Simulation summary

Ti2V3B6 (Cmmm) was studied in DFT-r2SCAN, where its Vzz at the Ti nucleus equals -0.83 ×10²¹ V/m², its (Vxx − Vyy)/Vzz at the Ti site equals 0.42, its modulus of the titanium nuclear quadrupole coupling e²Qq/h equals 4.96 MHz and its highest Ti NQR frequency equals 1.04 MHz.